formula & symmetry & case & theory & remark & result \\
\hline
Ta2N & P-31m & interstitial F, under 1 bar of F2, if no compound forms & r2SCAN+rVV10 on rescaled r2SCAN geometries & not checked against measurements; beyond the dilute limit, so only a formal value & common logarithm of the equilibrium F-to-host atom ratio in solid solution at 100 °C 1.6; common logarithm of the equilibrium F-to-host atom ratio in solid solution at 400 °C -1.3 \\
Ni & Fm-3m & F trapped at a vacancy, ferromagnetic, vacancies in equilibrium, under 1 bar of F2, if no compound forms & RPBE & not checked against measurements & common logarithm of the equilibrium F-to-host atom ratio in solid solution at 100 °C -10.7; common logarithm of the equilibrium F-to-host atom ratio in solid solution at 400 °C -7.0; common logarithm of the equilibrium F-to-host atom ratio in solid solution at 800 °C -5.2 \\
Ru2Al3 & I4/mmm & interstitial F, under 1 bar each of HF and H2, if no compound forms & RPBE on rescaled r2SCAN geometries & not checked against measurements & common logarithm of the equilibrium F-to-host atom ratio in solid solution at 100 °C -41.2; common logarithm of the equilibrium F-to-host atom ratio in solid solution at 400 °C -24.6; common logarithm of the equilibrium F-to-host atom ratio in solid solution at 800 °C -16.8 \\
Mo & #229 & bound vacancy–fluorine pair, vacancies in thermal equilibrium, F$_2$ partial pressure of 1 bar, neglecting compound formation & RPBE on rescaled r2SCAN geometries & not checked against measurements & common logarithm of the equilibrium F-to-host atom ratio in solid solution at 100 °C -22.6; common logarithm of the equilibrium F-to-host atom ratio in solid solution at 400 °C -13.9; common logarithm of the equilibrium F-to-host atom ratio in solid solution at 800 °C -9.8 \\
Ta & Im-3m & interstitial F, under 1 bar of F2, if no compound forms & r²SCAN & not checked against measurements; beyond the dilute limit, so only a formal value & common logarithm of the equilibrium F-to-host atom ratio in solid solution at 100 °C 21.2; common logarithm of the equilibrium F-to-host atom ratio in solid solution at 400 °C 10.2; common logarithm of the equilibrium F-to-host atom ratio in solid solution at 800 °C 5.2 \\
TaN & #189 & interstitial F atom (F$_\text{i}$), in equilibrium with F$_2$ at 1 bar, compound phases excluded & RPBE on rescaled r2SCAN geometries & not checked against measurements; beyond the dilute limit, so only a formal value & common logarithm of the equilibrium F-to-host atom ratio in solid solution at 100 °C -0.8 \\
TiSi & #62 & interstitial F atom (F$_\text{i}$), in equilibrium with F$_2$ at 1 bar, compound phases excluded & RPBE on rescaled r2SCAN geometries & not checked against measurements & common logarithm of the equilibrium F-to-host atom ratio in solid solution at 100 °C -4.2; common logarithm of the equilibrium F-to-host atom ratio in solid solution at 400 °C -4.5; common logarithm of the equilibrium F-to-host atom ratio in solid solution at 800 °C -4.5 \\
IrAl & #221 & interstitial F atom (F$_\text{i}$), in equilibrium with F$_2$ at 1 bar, compound phases excluded & r2SCAN+rVV10 on rescaled r2SCAN geometries & not checked against measurements; the real crystal is probably full of vacancies, unlike this ideal one & common logarithm of the equilibrium F-to-host atom ratio in solid solution at 100 °C -30.1; common logarithm of the equilibrium F-to-host atom ratio in solid solution at 400 °C -18.3; common logarithm of the equilibrium F-to-host atom ratio in solid solution at 800 °C -12.8 \\
Cu & #225 & interstitial F atom (F$_\text{i}$), HF and H$_2$ partial pressures of 1 bar each, compound formation neglected & RPBE on rescaled r2SCAN geometries & not checked against measurements & common logarithm of the equilibrium F-to-host atom ratio in solid solution at 100 °C -45.8; common logarithm of the equilibrium F-to-host atom ratio in solid solution at 400 °C -27.3; common logarithm of the equilibrium F-to-host atom ratio in solid solution at 800 °C -18.6 \\
Al$_3$Sc & #221 & interstitial F atom (F$_\text{i}$), HF and H$_2$ partial pressures of 1 bar each, compound formation neglected & RPBE on rescaled r2SCAN geometries & not checked against measurements & common logarithm of the equilibrium F-to-host atom ratio in solid solution at 100 °C -18.1; common logarithm of the equilibrium F-to-host atom ratio in solid solution at 400 °C -11.8; common logarithm of the equilibrium F-to-host atom ratio in solid solution at 800 °C -8.7 \\
AuAl$_2$ & #225 & interstitial F atom (F$_\text{i}$), in equilibrium with F$_2$ at 1 bar, compound phases excluded & r²SCAN & not checked against measurements; beyond the dilute limit, so only a formal value & common logarithm of the equilibrium F-to-host atom ratio in solid solution at 100 °C 23.3; common logarithm of the equilibrium F-to-host atom ratio in solid solution at 400 °C 11.5; common logarithm of the equilibrium F-to-host atom ratio in solid solution at 800 °C 6.2 \\
Pt & Fm-3m & interstitial F, under 1 bar each of HF and H2, if no compound forms & PBEsol on rescaled r2SCAN geometries & not checked against measurements; run without spin, though r2SCAN would give the crystal moments & common logarithm of the equilibrium F-to-host atom ratio in solid solution at 100 °C -79.9; common logarithm of the equilibrium F-to-host atom ratio in solid solution at 400 °C -46.2; common logarithm of the equilibrium F-to-host atom ratio in solid solution at 800 °C -30.5 \\
RuSi & Pm-3m & interstitial F, under 1 bar each of HF and H2, if no compound forms & r²SCAN & not checked against measurements & common logarithm of the equilibrium F-to-host atom ratio in solid solution at 100 °C -73.2; common logarithm of the equilibrium F-to-host atom ratio in solid solution at 400 °C -42.5; common logarithm of the equilibrium F-to-host atom ratio in solid solution at 800 °C -28.2 \\
Rh & #225 & interstitial F atom (F$_\text{i}$), HF and H$_2$ partial pressures of 1 bar each, compound formation neglected & PBEsol on rescaled r2SCAN geometries & not checked against measurements & common logarithm of the equilibrium F-to-host atom ratio in solid solution at 100 °C -83.3; common logarithm of the equilibrium F-to-host atom ratio in solid solution at 400 °C -48.3; common logarithm of the equilibrium F-to-host atom ratio in solid solution at 800 °C -32.0 \\
ZrN & #225 & interstitial F atom (F$_\text{i}$), in equilibrium with F$_2$ at 1 bar, compound phases excluded & r2SCAN+rVV10 on rescaled r2SCAN geometries & not checked against measurements & common logarithm of the equilibrium F-to-host atom ratio in solid solution at 400 °C -2.7; common logarithm of the equilibrium F-to-host atom ratio in solid solution at 800 °C -3.5 \\
TiSi$_2$ & #70 & interstitial F atom (F$_\text{i}$), HF and H$_2$ partial pressures of 1 bar each, compound formation neglected & r²SCAN & not checked against measurements & common logarithm of the equilibrium F-to-host atom ratio in solid solution at 100 °C -39.4; common logarithm of the equilibrium F-to-host atom ratio in solid solution at 400 °C -23.8; common logarithm of the equilibrium F-to-host atom ratio in solid solution at 800 °C -16.4 \\
IrO$_2$ & #136 & interstitial F atom (F$_\text{i}$), in equilibrium with F$_2$ at 1 bar, compound phases excluded & RPBE on rescaled r2SCAN geometries & not checked against measurements & common logarithm of the equilibrium F-to-host atom ratio in solid solution at 100 °C -36.7; common logarithm of the equilibrium F-to-host atom ratio in solid solution at 400 °C -22.3; common logarithm of the equilibrium F-to-host atom ratio in solid solution at 800 °C -15.6 \\
CoAl & #221 & interstitial F atom (F$_\text{i}$), in equilibrium with F$_2$ at 1 bar, compound phases excluded & r²SCAN & not checked against measurements; run without spin, though r2SCAN would give the crystal moments & common logarithm of the equilibrium F-to-host atom ratio in solid solution at 100 °C -23.6; common logarithm of the equilibrium F-to-host atom ratio in solid solution at 400 °C -14.7; common logarithm of the equilibrium F-to-host atom ratio in solid solution at 800 °C -10.6 \\
TiAl & #123 & interstitial F atom (F$_\text{i}$), in equilibrium with F$_2$ at 1 bar, compound phases excluded & RPBE on rescaled r2SCAN geometries & not checked against measurements; run without spin, though r2SCAN would give the crystal moments; beyond the dilute limit, so only a formal value & common logarithm of the equilibrium F-to-host atom ratio in solid solution at 100 °C 14.7; common logarithm of the equilibrium F-to-host atom ratio in solid solution at 400 °C 6.2; common logarithm of the equilibrium F-to-host atom ratio in solid solution at 800 °C 2.3 \\
RhAl & #221 & interstitial F atom (F$_\text{i}$), in equilibrium with F$_2$ at 1 bar, compound phases excluded & RPBE on rescaled r2SCAN geometries & not checked against measurements & common logarithm of the equilibrium F-to-host atom ratio in solid solution at 100 °C -19.9; common logarithm of the equilibrium F-to-host atom ratio in solid solution at 400 °C -12.9; common logarithm of the equilibrium F-to-host atom ratio in solid solution at 800 °C -9.6 \\
NiSi & #62 & interstitial F atom (F$_\text{i}$), in equilibrium with F$_2$ at 1 bar, compound phases excluded & r2SCAN+rVV10 on rescaled r2SCAN geometries & not checked against measurements & common logarithm of the equilibrium F-to-host atom ratio in solid solution at 100 °C -11.8; common logarithm of the equilibrium F-to-host atom ratio in solid solution at 400 °C -8.3; common logarithm of the equilibrium F-to-host atom ratio in solid solution at 800 °C -6.7 \\
ScAl & #221 & interstitial F atom (F$_\text{i}$), in equilibrium with F$_2$ at 1 bar, compound phases excluded & r2SCAN+rVV10 on rescaled r2SCAN geometries & not checked against measurements; beyond the dilute limit, so only a formal value & common logarithm of the equilibrium F-to-host atom ratio in solid solution at 100 °C 39.7; common logarithm of the equilibrium F-to-host atom ratio in solid solution at 400 °C 20.5; common logarithm of the equilibrium F-to-host atom ratio in solid solution at 800 °C 11.7 \\
RuAl & Pm-3m & interstitial F, under 1 bar of F2, if no compound forms & RPBE on rescaled r2SCAN geometries & not checked against measurements & common logarithm of the equilibrium F-to-host atom ratio in solid solution at 100 °C -22.1; common logarithm of the equilibrium F-to-host atom ratio in solid solution at 400 °C -13.8; common logarithm of the equilibrium F-to-host atom ratio in solid solution at 800 °C -9.9 \\
Ag & #225 & interstitial F atom (F$_\text{i}$), HF and H$_2$ partial pressures of 1 bar each, compound formation neglected & r2SCAN+rVV10 on rescaled r2SCAN geometries & not checked against measurements & common logarithm of the equilibrium F-to-host atom ratio in solid solution at 100 °C -24.7; common logarithm of the equilibrium F-to-host atom ratio in solid solution at 400 °C -15.6; common logarithm of the equilibrium F-to-host atom ratio in solid solution at 800 °C -11.3 \\